According to HISS, Al on Si's site next to interstitial H in alpha-quartz SiO2 in P3221 (net spin 1 μB at charge -1 and 0 μB at charge -2) (remark: one charge is never the lowest (negative U); the pair isn't bound at some charges; such values missed their lab check) has a vertical photoionisation energy for electron release from charge state -2 of 5.12 eV and a classical (Franck-Condon) emission energy for radiative hole capture at charge -2 of 3.85 eV.

According to DFT-r2SCAN, the V(O)–Sn(In) center in bixbyite indium oxide (In site with 6 O ligands, mean bond length 2.19 Å, net spin moment 0 μB when the charge is +3 and 1 μB when it is +2) (remark: one charge is never the lowest (negative U); the pair isn't bound at some charges; such energies were too low in their lab check) has a vertical photoionisation energy for electron release from charge state +2 of 0.79 eV.

At the HISS level, Ag(Zr) in m-zirconia (spin-polarized, total moment 0 μB at charge state +1 and 1 μB at charge state 0) (remark: the same atoms are lower as another defect; the spin is unsure; one charge is never the lowest (negative U); the host also self-traps holes; such values missed their lab check) shows a vertical absorption energy for exciting a valence band electron to the defect at charge +1 of 3.51 eV.

According to HISS, the O(i)–H(i) center in monoclinic hafnium oxide in P2_1/c (spin magnetic moments of 1 and 0 μB in charge states -2 and -3, respectively, metastable in charge state -3) (remark: one charge is never the lowest (negative U); the pair isn't bound at some charges; such values missed their lab check) has a vertical photoionisation energy for electron release from charge state -3 of 5.31 eV.

At the DFT-r2SCAN level, the O(i)–V(Si) center in 4H-silicon carbide in P6_3mc (k-type Si site, M = 1 μB (q = -1), M = 0 μB (q = -2), metastable structure at q = -1) (remark: the same atoms are lower as another defect; such energies were too low in their lab check) shows a vertical photoionisation energy for electron release from charge state -2 of 0.68 eV, a classical (Franck-Condon) emission energy for radiative hole capture at charge -2 of 1.93 eV and a vertical absorption energy for exciting a valence band electron to the defect at charge -1 of 2.58 eV.

At the DFT-HSE06 level, the N(O)–Mg(Zn) center in InGaZnO4 (IGZO) in P2/m (cation-ordered cell, O site with 2 Ga + 2 Zn neighbours and average bond length 2.03 Å, M = 1 μB at charge 0, M = 0 μB at charge -1) (remark: the pair isn't bound at some charges; such energies were too low in their lab check) shows a vertical photoionisation energy for electron release from charge state -1 of 2.12 eV and a classical (Franck-Condon) emission energy for radiative hole capture at charge -1 of 0.90 eV.

At the DFT-HSE06 level, N on O's site in rutile SnO2 in P42/mnm (net spin 1 μB at charge 0 and 0 μB at charge -1) (remark: such energies were too low in their lab check) shows a vertical photoionisation energy for electron release from charge state -1 of 1.41 eV and a classical (Franck-Condon) emission energy for radiative hole capture at charge -1 of 1.45 eV.

According to DFT-r2SCAN, Y(Ti) in anatase titanium dioxide in I4_1/amd (spin-polarized, total moment 2 μB at charge state +1 and 1 μB at charge state 0) (remark: the same atoms are lower as another defect; the host also self-traps holes; such energies were too low in their lab check) has a vertical absorption energy for exciting a valence band electron to the defect at charge +1 of 1.31 eV.